DFT results

Crystal	Space group	System	Functional	Remark	Result
Ti2Ag	I4/mmm	-	PBEsol + Boltzmann transport with electron-phonon scattering	the same calculation in r2SCAN missed its lab check	phonon-limited resistivity at 295 K (along a) 29.3 μΩ cm; phonon-limited resistivity at 295 K (along c) 20.0 μΩ cm; phonon-limited resistivity at 295 K (from the conductivity's mean over directions) 25.3 μΩ cm; electron mean free path at 295 K, as ρλ over the phonon-limited resistivity 5.12 nm
H adsorbed on clean diamond C(100)-2×1 with unbuckled dimers, 4.0 atoms/nm²	-	1.01 nm² surface cell	r2SCAN+rVV10	from a provisional projection; r2SCAN+rVV10's magnetism here may be an artefact	mean H-C ICOHP (added H bonded to 1 C) -8.33 eV; mean H-C bond order ICOBI (added H bonded to 1 C) 0.91
alpha-titanium	#194	-	LAK	not checked against measurements; the lattice has imaginary phonons at 295 K in one or more functionals	ballistic conductance per area (across the (0001) plane) 0.653 ×10¹⁵ S/m²; ballistic conductance per area (across the (10-10) plane) 0.580 ×10¹⁵ S/m²; ballistic conductance per area (across the (11-20) plane) 0.592 ×10¹⁵ S/m²; ballistic conductance per area (across the (10-11) plane) 0.599 ×10¹⁵ S/m²; ballistic conductance per area (mean over all planes) 0.610 ×10¹⁵ S/m²
the reaction Al(N(CH3)2)(C2H5)2* → Al(N(CH3)2)(C2H5)* + C2H5* on Al/Sc-terminated Al3Sc(111)	-	-	optB88-vdW//rev-vdW-DF2	the same calculation in rev-vdW-DF2 missed its lab check	activation barrier from the adsorbed reactant 0.54 eV; energy of the transition state relative to the gas-phase reactant -1.40 eV